{"formula": "tetragonal SrLi4S2Br2", "sg": "P4/mmm, #123", "xc": "HSE06@PBE", "theoretical smallest direct gap [eV]": 3.829}
{"formula": "cubic Cu8NiMg14Ba6", "sg": "Fm-3m, #225", "xc": "PBE", "volume [Å³/atom]": 23.8}
{"formula": "monoclinic Ga3MnSr2O8", "sg": "P21, #4", "xc": "PBE+U", "formation energy [eV/atom]": -2.52}
{"formula": "Li2ZnZrH8", "sg": "P-1", "case": "at 5 GPa", "xc": "MACE-MPA-0 (machine-learned potential)", "volume [Å³/atom]": 8.3}